First-principles data

Crystal; System; Functional; Remark; Shortest adsorbate–surface N–C distance [Å]; Largest change in C-N bond length on adsorption [Å]; Largest change in C-H bond length on adsorption [Å]; Largest change in N-H bond length on adsorption [Å]
HNMe2 adsorbed on bare diamond(100), with symmetric dimers (2×1); molecularly adsorbed at 0.99 per nm²; r2SCAN+rVV10; electrons probably enter the slab's conduction band, so it's sensitive to the cell and method; 1.59; 0.048; -0.015; 0.013